Crystal & Space group & System & Functional & Distance from F to Si (the 4 nearest Si) [Å] & Stretching force constant between F and Si (the 4 nearest Si) [eV/Å²] & Distance from F to C (the 6 nearest C) [Å] & Stretching force constant between F and C (the 6 nearest C) [eV/Å²] \\
\hline
3C-silicon carbide & F-43m & F(i), net charge -1 e & r²SCAN & 1.89 & 0.9 & 2.28 & 8.1 \\